r2SCAN+rVV10 predicts that Mg4/Ta(110) (lowest heaped or upright form) has a d_min(Mg-Mg) in the cluster of 3.05 Å, a shortest distance to a surface Ta atom of 2.92 Å, a net Bader charge of the cluster of 2.64 e, a cluster net spin magnetic moment from Hirshfeld analysis of 0.8 μB and an adhesion energy relative to the free cluster frozen in its supported geometry (positive = bound) of 6.22 eV.
r2SCAN+rVV10 gives Mg2/Ru(0001) (lowest flat-lying form) a d_min(Mg-Mg) in the cluster of 3.35 Å, a shortest distance to a surface Ru atom of 2.65 Å, a net Bader charge of the cluster of 2.39 e, a cluster net spin magnetic moment from Hirshfeld analysis of 0.0 μB and an adhesion energy relative to the free cluster frozen in its supported geometry (positive = bound) of 5.16 eV.
r2SCAN+rVV10 gives Mg_4 cluster on α-cristobalite SiO2(101) with 4.9 single silanols per nm² (lowest flat-lying form) (remark: may include a change of the surface itself) a d_min(Mg-Mg) in the cluster of 2.97 Å, a shortest distance to a surface O atom of 2.12 Å, a net Bader charge of the cluster of 0.48 e, a cluster net spin magnetic moment from Hirshfeld analysis of 0.1 μB and an adhesion energy relative to the free cluster frozen in its supported geometry (positive = bound) of 1.07 eV.